Simulation summary

Formula  Symmetry  Case  Theory  Formation enthalpy [eV]
rhombohedral BiRu3O6  R3  neutral H_i defect, 30-atom cell, from the pure elements  GGA-PBEsol  0.17